Simulation summary

According to PBEsol on r2SCAN geometries, vacancy-assisted vanadium migration in trigonal niobium subnitride in P-31m (replacing niobium, with a niobium-site vacancy as its partner) (remark: the same calculation in r2SCAN missed its lab check) has an activation energy of diffusion at a fixed vacancy concentration of 2.90 eV.

At the rev-vdW-DF2 level, adsorbed NH<sub>2</sub> on Ir(111) with preadsorbed CO at 7.8 per nm² (simulation cell of 1.03 nm² in the surface plane) (remark: this method missed its lab check on clean surfaces; the layer rearranges into a higher form than its reference, and a lower one may exist) shows an E<sub>form</sub> using NH<sub>3</sub> gas and H<sub>2</sub> gas as references of -0.15 eV and a change in adsorption energy relative to the clean surface (positive = weaker binding) of 0.35 eV.

According to r2SCAN+rVV10, the reaction Si-O + HF → Si-F + H-O of one molecule with one Si-O bond in CaMgSi<sub>2</sub>O<sub>6</sub> (amorphous) (for cleavage of one 1.91 Å bond chosen for its low final-state energy, with attack on Si bound to 5 O and the leaving O bridging 2 Si and 1 Mg at 93° and 138° to the cleaved bond) (remark: this method missed its lab check on reaction energies; a learned potential made the glass; other bonds change too; the search is unsure in glasses with a metal; the molecule splits at another bond first) has a Gibbs free energy of reaction at 25 °C with each gas at 1 bar of -0.95 eV, a Gibbs free energy of reaction at 400 °C with each gas at 1 bar of -0.34 eV and a Gibbs free energy of reaction at 900 °C with each gas at 1 bar of 0.46 eV.

At the rev-vdW-DF2 level, the reaction Cu(hfac)(cod)(g) + 2 Al(CH3)3(g) → CuAl(s) + Al(hfac)(CH3)2(g) + 1/2 cod(g) + 1/2 cyclo[CHCHCHCHCHCHCHCH](g) + 1/2 C2H4(g) + 3 CH4(g) (cod: 1,5-cyclooctadiene, hfac: hexafluoroacetylacetonate) (remark: this method missed its lab check, putting depositions too far uphill) shows a ΔE<sub>elec</sub> of reaction of -2.69 eV, a Gibbs free energy change at 200 °C for gaseous reactants and products each at 1 bar of -3.96 eV, a Gibbs free energy change at 300 °C for gaseous reactants and products each at 1 bar of -4.21 eV and a Gibbs free energy change at 400 °C for gaseous reactants and products each at 1 bar of -4.45 eV.

According to TASK, an O vacancy near the interface of SiO2 on the polar faces of 4H-SiC (model 3) (2.3 Å into the amorphous SiO2 from interface 2, the C face, (000-1), of 4H-SiC against SiO2, at a site bonded to 2 Si) (remark: one site in one model; the same calculation in HSE06 missed its lab check) has an effective correlation energy U for defect charge q = +1 of -1.01 eV.

According to DFT (r2SCAN), an O atom (neighbours Ga at 1.83 Å (which has 4 O), Zn at 1.92 Å (3 O), Zn at 2.03 Å (4 O); 2.67 Å from the defect) at an O vacancy holding one H (charge -1; as H on metal; the missing O was bonded to 1 Ga and 3 Zn; nearest metals Zn at 1.3 Å, Ga at 1.7 Å, Zn at 2.0 Å, Zn at 2.1 Å and Zn at 3.2 Å) in a-GaZnO (Ga:Zn = 1:2) (remark: such values missed their lab check; a learned potential made the glass; it may ionize in a larger cell; metals trap two of the electrons, and in HSE06 such forms are almost never as stable as charge +1) has a C_Q(¹⁷O) of 4.25 MHz and a η<sub>Q</sub> of 0.27.

At the r2SCAN+rVV10 level, the band of the bend of OH bonded to Hf (one mode per cell) at the reacting site after the step Hf-O-H* + ZnEt2 → Hf-O-ZnEt* + C2H6 (earlier: HfCl4 binds at O-H and loses Cl as HCl, then H2O replaces the grafted group's Cl with OH, releasing HCl (three times)) on low-cristobalite SiO<sub>2</sub>(101) (single-silanol coverage: 4.9 nm⁻²) (lateral cell size 1.6 nm²) (remark: not checked against measurements; the product may have lower forms; less sure, as it couples to atoms that were held) shows an I<sub>IR</sub> per cell (E ⊥ surface) of 20 km/mol.

At the ωB97M(2) with measured sublimation enthalpies and rev-vdW-DF2's formation energy of the solid level, the reaction MoF5(g) + 17/8 Si2H6(g) → MoSi2(s) + 1/4 SiF4(g) + 2 SiF2(g) + 51/8 H2(g) (remark: the same calculation in ωB97M-V missed its lab check) shows a ΔH(298 K) of reaction of -6.20 eV.

At the HSE06-D3(BJ)//r2SCAN+rVV10 level, the reaction AsHC(CH3)3* → AsH2* + CH2C(CH3)2(g) (β-hydride elimination; the group's β H atom goes to the As atom that bore the alkyl) at the two atoms of one dimer (Si-AsHC(CH3)3 and Si-H) on otherwise H-saturated Si(001)(2×1) (2.36 nm² slab cell) (remark: not checked against measurements) shows a reaction energy to the separated products of 1.21 eV, a reaction energy with products still adsorbed of 0.96 eV and an energy of desorption of the gaseous product of 0.26 eV.

At the PBEsol on rescaled r2SCAN geometries level, a free-standing 1.06 nm thick (100) film of TiN in Fm-3m (5 atomic layers, with 5.6 F atoms/nm² adsorbed in an ordered layer on the top face, 300 K, current along [001]) (remark: not checked against measurements) shows a ballistic conductance per unit width G/W of 13.8 G₀/nm, an area-specific ballistic conductance G<sub>bal</sub>/A of 1.02 ×10¹⁵ S/m², a (G<sub>bal</sub>/A)/(G<sub>bal</sub>/A)_bulk of 0.897, a bulk-normalized conductivity (CRTA, same τ as bulk) of 0.780 and a ballistic conductance normalized to the clean-film value in the same crystallographic direction of 0.851.

According to DFT (r2SCAN), a single interstitial Ir atom in a-La<sub>2</sub>O<sub>3</sub> (total cell charge -1, mean over cells of the lowest-energy site) (remark: this method missed its lab check; a learned potential made the glass; charge or spin leaves the guest in some cells; an electronic state is unsure) has a d<sub>NN</sub> of Ir of 2.05 Å.

At the PBEsol ΔSCF on r2SCAN+rVV10 geometries level, an O atom (in CHO; bonded to C, and to Si of the surface) of reacted HCOOH (split into OH (on Si) and CHO (on N and Si)) on pristine β-Si<sub>3</sub>N<sub>4</sub>(0001) (adsorbed at a surface density of 0.67 × 10¹⁴ per cm²) (remark: not checked against measurements; the surface is metastable, as it has a lower form; other products may be lower; less sure, as electrons probably drifted into a level that the hole pulls down) shows a chemical shift ΔE<sub>b</sub> of the oxygen 1s binding energy relative to oxygen bonded to carbon in HCOOH vapour of 0.11 eV.

At the RPBE level, boron substituting for silicon at the Σ3 (111)[1-10] symmetric tilt grain boundary in fluorite NiSi<sub>2</sub> (Γ = 1/0.88 atoms/nm²) (remark: not checked against measurements) shows a Rice-Wang strengthening energy per solute atom (positive = strengthening, negative = embrittling), solute in its most stable site on either fracture surface of -0.24 eV.

According to hybrid DFT (HSE06), missing Al atom near the interface of an Al<sub>2</sub>O<sub>3</sub> film on Al<sub>0.25</sub>Ga<sub>0.75</sub>N(0001) (Al<sub>0.25</sub>Ga<sub>0.75</sub>N side of interface 1, the Ga-face (0001) of Al<sub>0.25</sub>Ga<sub>0.75</sub>N facing Al<sub>2</sub>O<sub>3</sub>, 3.4 Å in, 4 N neighbours) (remark: one site in one model; a metastable level; the defect moves or rebonds away from this site; this method missed its lab check) has a thermodynamic charge-state transition energy (+3/+2) from the valence band top of Al<sub>0.25</sub>Ga<sub>0.75</sub>N of 0.90 eV, an E<sub>c</sub> − E(+3/+2), Al<sub>0.25</sub>Ga<sub>0.75</sub>N of 2.81 eV, a +3/+2 trap level above the valence band edge of amorphous Al<sub>2</sub>O<sub>3</sub> of 1.12 eV and a separation between the amorphous Al<sub>2</sub>O<sub>3</sub> conduction-band edge and the +3/+2 trap level, E<sub>C</sub> − E<sub>t</sub> of 4.32 eV.

At the RPBE//r2SCAN+rVV10 level, the reaction GeCl4(g) → GeCl3* + Cl* (dissociative adsorption; GeCl3 goes to the Sn atom and Cl to the Ge atom) at neighbouring atoms of two dimers in one row (bare Ge and bare Sn) on otherwise H-covered Ge(001)-2×1 (2.56 nm² cell) (remark: r2SCAN+rVV10 missed its lab check on barriers; a lower path may exist) shows a forward reaction barrier from the adsorbed state of 0.10 eV, a transition state energy with respect to the isolated reactants of 0.51 eV, a reverse activation barrier E<sub>a</sub>(rev) of 1.84 eV and an effective energy barrier (largest climb from any state to any later state on the path) of 0.51 eV.

At the r2SCAN ΔSCF on HSE06 geometries level, a Zn atom (bonded to 3 O at 1.97 to 2.16 Å and 1 Zn at 2.81 Å; 1.8 Å from the defect's centre; 2.9 Å into the amorphous InGaZn4O7 from the interface) at an O vacancy (charge 0; 2.2 Å into the amorphous InGaZn4O7 from the interface) in a stack of all-amorphous Al<sub>2</sub>O<sub>3</sub>-on-InGaZn<sub>4</sub>O<sub>7</sub> stack (remark: atoms' shifts narrowly missed their lab check; one small model of the interface) shows an E<sub>B</sub> − ⟨E<sub>B</sub>⟩ for Zn 2p (average taken inside the amorphous InGaZn<sub>4</sub>O<sub>7</sub> without the defect) of 0.54 eV.